Calculated properties

[r2SCAN+rVV10] silver thioarsenate (110) [Pmn2₁]/AgCd₂GaS₄ (110) [Pmn2₁] interface: work of separation = 0.71 J m⁻², closest atomic contact across the interface = 2.50 Å, interface dipole barrier = -0.20 eV
[r2SCAN+rVV10] calcium fluoride (111) [Fm3̄m]/scandium chloride (0001) [R3̄] interface: work of separation = 0.24 J m⁻², closest atomic contact across the interface = 3.25 Å, interface dipole barrier = 0.16 eV
[r2SCAN+rVV10] antimony telluride (0001) [R3̄m]/zirconium triselenide (001) [P2₁/m] interface: work of separation = 0.30 J m⁻², closest atomic contact across the interface = 3.81 Å, interface dipole barrier = -0.08 eV
[r2SCAN+rVV10] Ba₂ZnO₃ (001) [C2/c]/nickel oxide (100) [Fm3̄m] interface: work of separation = 1.02 J m⁻², closest atomic contact across the interface = 1.99 Å, interface dipole barrier = -1.20 eV